DFT results

## cyclo[C(CH$_2$CH$_2$)CHCHCHCH]_ad + O_ad → cyclo[C(CHCH$_2$)CHCHCHCH]_ad + OH_ad on the (110) surface of Mo
RPBE//rev-vdW-DF2 results
remark: not checked against measurements
reaction energy at infinite separation of the adsorbed species: 0.31 eV

## loss of one H atom from adsorbed CH$_3$C(O)O to the Ni(111) surface, leaving CH$_2$C(O)O* and H*
optB88-vdW//rev-vdW-DF2 results
remark: not checked against measurements
reaction energy at infinite separation of the adsorbed species: 0.69 eV

## surface dissociation step SiHCl* + * → SiCl* + H* on Co/Si-terminated CoSi(100)
r²SCAN+rVV10//rev-vdW-DF2 results
remark: not checked against measurements; the slab's lower magnetic state isn't used
reaction energy at infinite separation of the adsorbed species: 0.17 eV

## loss of one N atom from adsorbed CCN to the Ir(111) surface, leaving C2* and N*
optB88-vdW//rev-vdW-DF2 results
remark: not checked against measurements
reaction energy at infinite separation of the adsorbed species: 0.80 eV

## surface reaction AlCl(ads) + H(ads) → Al(ads) + HCl(ads) on Al/Ni-terminated NiAl(110)
rev-vdW-DF2 results
remark: this method puts whole depositions too far uphill
reaction energy at infinite separation of the adsorbed species: 2.20 eV

## loss of one H atom from adsorbed BHCl$_2$ to the Rh(211) surface, leaving BCl$_2$* and H*
r²SCAN+rVV10//rev-vdW-DF2 results
remark: not checked against measurements; the slab's lower magnetic state isn't used
reaction energy at infinite separation of the adsorbed species: -0.32 eV

## Ru (0001), bare, reaction Ru(tmm)(CO)3 → Ru(tmm)(CO)2* + CO* (Ru(tmm)(CO)3 = tricarbonyl(trimethylenemethane)ruthenium) at a full inhibitor layer of methanethiol (bound by MeSH → CH3S* + ½ H2; 6.3 per nm²), surface cell area 1.57 nm²
r²SCAN+rVV10 results
remark: not checked against measurements; a spectator ligand has slipped on or left its metal; the inhibitors move aside, over an unknown barrier
final-state energy with products adsorbed, relative to reactants at infinite separation: -0.13 eV

## dissociation of adsorbed SiBrCl into adsorbed SiBr and adsorbed Cl on the Si-terminated (021) surface of C49-TiSi$_2$ (indexed with a < c < b)
rev-vdW-DF2 results
remark: not checked against measurements
reaction energy at infinite separation of the adsorbed species: -0.73 eV

## Al(CH$_3$)$_3$* + Ti(CH$_3$)Cl$_3$* -> Al(CH$_3$)$_3$Cl* + Ti(CH$_3$)Cl$_2$* on γ-TiAl(110) with Al termination
r²SCAN+rVV10//rev-vdW-DF2 results
remark: this method puts whole depositions too far uphill; the energy of spin polarization is rev-vdW-DF2's; the slab's lower magnetic state isn't used
reaction energy at infinite separation of the adsorbed species: 0.88 eV

## p(2×2) asymmetric-dimer reconstruction of bare Si(100), etch step CH3F(g) → CH3 (on 1 Si) + F (on 1 Si) (CH3F breaking its C-F bond), 1.18 nm² supercell
r²SCAN+rVV10 results
remark: not checked against measurements; its electronic state is in doubt
minimum ΔE$_{rxn}$ over the sites sampled (separated reactants → product): -3.96 eV

## a-HfO$_2$ with a surface OH coverage of 6.7 per nm², reaction O-H* + Hf(NMe2)4 → O-Hf(NMe2)3* + HNMe2 (Hf(NMe2)4 = tetrakis(dimethylamido)hafnium) at a full inhibitor layer of butylphosphonic acid (bound by BuPO3H2 + OH* → PC4H10O3* + H2O; 3.3 per nm²), surface cell area 1.19 nm²
HSE06-D3(BJ)//r²SCAN+rVV10 results
remark: not checked against measurements; one patch of a glass that a learned potential made
final-state energy with products adsorbed, relative to reactants at infinite separation: 1.43 eV
ΔE, separated reactants → separated products: 0.03 eV

## reaction Al(acac)Cl2* → Al(acac)Cl* + Cl* on Al-terminated θ-CuAl2(001), acac: acetylacetonate
r²SCAN+rVV10//rev-vdW-DF2 results
remark: this method puts whole depositions too far uphill; an adsorbate has partly split; the surface itself rearranges
reaction energy at infinite separation of the adsorbed species: -0.06 eV

## reaction CH$_3$CH(CH)NC(CH$_3$)NCH(CH)CH$_3$* + O* → CH$_3$CH(C)NC(CH$_3$)NCH(CH)CH$_3$* + OH* on the Co(0001) surface
rev-vdW-DF2 results
remark: not checked against measurements
reaction energy at infinite separation of the adsorbed species: 0.22 eV

## Cu2O(100) with 5.6 bridging OH per nm² (a model of copper's native oxide), reaction O-H* + HfCp2Me2 → O-Hf(C5H5)2Me* + CH4 (HfCp2Me2 = bis(cyclopentadienyl)dimethylhafnium), 1.43 nm² cell
optB88-vdW//r²SCAN+rVV10 results
remark: not checked against measurements
final-state energy with products adsorbed, relative to reactants at infinite separation: -2.69 eV
ΔE, separated reactants → separated products: -2.44 eV
E$_{des}$ of the gaseous product: 0.25 eV

## reaction Al(CH2CHCH2)(N(CH3)2)2* → Al(CH2CHCH2)(N(CH3)2)* + N(CH3)2* on Al/Co-terminated CoAl(110)
r²SCAN+rVV10//rev-vdW-DF2 results
remark: this method puts whole depositions too far uphill; the program warned about an electronic state; the slab's lower magnetic state isn't used
reaction energy at infinite separation of the adsorbed species: -0.08 eV

## Al(C$_2$H$_5$)Cl_ads → Al(C$_2$H$_5$)_ads + Cl_ads on aluminum-terminated Al$_3$Ta(110)
r²SCAN+rVV10//rev-vdW-DF2 results
remark: this method puts whole depositions too far uphill
reaction energy at infinite separation of the adsorbed species: 0.53 eV

## Mo(NH$_2$)(OH)(a) + H(a) → Mo(NH$_2$)(a) + H$_2$O(a) step on a β-Mo$_2$N(001) slab with both Mo and N in the terminating layer
optB88-vdW//rev-vdW-DF2 results
remark: this method puts whole depositions too far uphill; the program warned about an electronic state
reaction energy at infinite separation of the adsorbed species: 1.77 eV

## reaction Ni(NO)* → Ni* + NO* on Ni-terminated δ-Ni2Si(100) (axes b < a < c)
optB88-vdW//rev-vdW-DF2 results
remark: this method puts whole depositions too far uphill
reaction energy at infinite separation of the adsorbed species: 0.09 eV

## amorphous SiOCN containing 11 atomic percent hydrogen (modeled as Si$_{40}$O$_{40}$N$_{18}$C$_{10}$H$_{14}$), reaction Si-C + H2 → Si-H + H-C of one molecule with one Si-C bond, at one 1.83 Å bond picked as typical, with the attacked Si bonded to 1 O, 1 N and 2 C, and the leaving C to 4 Si at angles of 105°, 107° and 117° to the bond
r²SCAN on r²SCAN+rVV10 geometries results
remark: the same calculation in r2SCAN+rVV10 missed its lab check on reaction energies; the glass is a bond-switching model
reaction energy relative to the gas-phase molecule and the pristine glass (negative = exothermic): 0.77 eV

## the reaction IrH(PF3)3* → IrH(PF3)2* + PF3* on Si-terminated IrSi(011) (axes b < a < c)
r²SCAN+rVV10//rev-vdW-DF2 results
remark: this method puts whole depositions too far uphill
reaction energy at infinite separation of the adsorbed species: -1.08 eV

## hydroxylated (101) surface of α-cristobalite SiO$_2$, 4.9 OH nm⁻², all single silanols, reaction O-H* + O-Hf(NEtMe)3* → (O)2Hf(NEtMe)2* + HNEtMe (later ligand exchange; following O-H* + Hf(NEtMe)4 → O-Hf(NEtMe)3* + HNEtMe; the grafted Hf is bonded to one O and one OH of the surface), 1.63 nm² supercell
rev-vdW-DF2//r²SCAN+rVV10 results
remark: not checked against measurements
reaction energy including product desorption: -0.15 eV
reaction energy to the separated products at the best site found: -0.35 eV
pre-desorption reaction energy (to adsorbed products): -0.36 eV
desorption energy of the gas-phase product: 0.21 eV

## amorphous Ta2O5 with 4.7 OH per nm², reaction O-H* + Ru(PhEt)(Et-chd) → O-Ru(Et-chd)(PhEt·H)* (Ru(PhEt)(Et-chd) = (1-ethyl-1,4-cyclohexadiene)(ethylbenzene)ruthenium), 1.27 nm² cell
HSE06-D3(BJ)//r²SCAN+rVV10 results
remark: not checked against measurements; one patch of a glass that a learned potential made; the path runs on past a lower product; the slab has a lower form
final-state energy with products adsorbed, relative to reactants at infinite separation: -1.04 eV

## reaction Rh(Me-amd)* + H* → Rh* + HMe-amd* on Si-terminated MnP-type RhSi(011) (axes b < a < c), HMe-amd: N,N'-dimethylacetamidine, Me-amd: N,N'-dimethylacetamidinate
optB88-vdW//rev-vdW-DF2 results
remark: this method puts whole depositions too far uphill
reaction energy at infinite separation of the adsorbed species: 0.50 eV

## Si$_2$N$_2$O (amorphous), reaction Si-O + HCl → Si-Cl + H-O of one molecule with one Si-O bond, attack at the Si of one SiO3N1 unit, 1.63 Å bond picked for low saddle-point energy, leaving O shared by 2 Si with a bridging angle of 122°
rev-vdW-DF2 on r²SCAN+rVV10 geometries results
remark: the same calculation in r2SCAN+rVV10 missed its lab check on reaction energies; a learned potential made the glass; the attacked bond doesn't fully break
reaction energy relative to the gas-phase molecule and the pristine glass (negative = exothermic): 0.06 eV